DFT results

[M11-L] tetragonal Be₄CdTe₅ (#119): calculated direct band gap = 2.524 eV
[MACE-MPA-0 (machine-learned potential)] orthorhombic Ca₂RhCuGa (#44) (remark: without LO-TO splitting): highest Γ-point phonon frequency = 203 cm⁻¹